Within r²SCAN, KCuThS3 in No. 63 is found to have an ion-clamped dielectric constant (r²SCAN) of 5.27.